Computed values

Fe2Co3Ni3 (P-4m2, no. 115)
functional: DFT-LDA
net magnetic moment: 1.42 μB per atom